DFT results

Na$_2$MnSiO$_4$ (space group #7) by r2SCAN+U => density 3.06 g/cm³, energy above competing phases -14 meV/atom
NiMo$_2$S$_4$ (space group #2) by r2SCAN => density 5.64 g/cm³, energy above competing phases 74 meV/atom, cohesive energy 4.73 eV/atom, states at Fermi level 0.18 per eV per atom
K2NiCl6 (space group Fm-3m) by PBE => density 2.46 g/cm³, energy above competing phases -63 meV/atom, cohesive energy 2.86 eV/atom
Zr$_3$GeO$_8$ (space group #121) by r2SCAN => density 5.97 g/cm³, energy above competing phases 2 meV/atom, cohesive energy 6.91 eV/atom
MnCrF4 (space group P-1) by r2SCAN+U => density 3.89 g/cm³, energy above competing phases 20 meV/atom
Li$_2$ScCu$_2$Al (space group #156) by PBE => density 3.74 g/cm³, energy above competing phases 31 meV/atom, cohesive energy 3.22 eV/atom, states at Fermi level 0.48 per eV per atom
Na3CoO4 (space group I-42m) by r2SCAN => density 2.95 g/cm³, cohesive energy 3.78 eV/atom
UMo$_7$ (space group #229) by PBE => density 11.42 g/cm³, energy above competing phases 88 meV/atom, cohesive energy 6.22 eV/atom, states at Fermi level 0.87 per eV per atom
CaMo$_6$Se$_2$S$_6$ (space group #148) by r2SCAN => density 5.55 g/cm³, energy above competing phases 33 meV/atom, cohesive energy 4.86 eV/atom, states at Fermi level 0.52 per eV per atom
TlSrF$_3$ (space group #166) by r2SCAN => density 5.87 g/cm³, cohesive energy 4.58 eV/atom
YB3O6 (space group P1) by r2SCAN => density 4.31 g/cm³, cohesive energy 6.86 eV/atom
CaRe$_2$O$_6$ (space group #26) by r2SCAN => density 7.82 g/cm³, energy above competing phases 29 meV/atom, cohesive energy 5.89 eV/atom, states at Fermi level 0.21 per eV per atom